Calculated properties

compound	system	theory	remark	net Co growth per cycle at 300 °C [atoms/nm²]
CoCl2/SiH2I2 thermal ALD of CoSi2 (CoCl2 dosed first) on Si-terminated CoSi2(111)	doses: 10 Pa for 2 s then 100 Pa for 10 s, with 5 s purges	a mean-field microkinetic model on r2SCAN+rVV10//rev-vdW-DF2 (worse than guessing on published processes)	this model missed its lab check; growth may be false or begin too cold, as the functionals may put it too far downhill; growth from the precursor alone may be false; some by-products' volatility is assumed; saturation is unsure, as dense layers rebuild the surface; no growth of CoSi2	0.034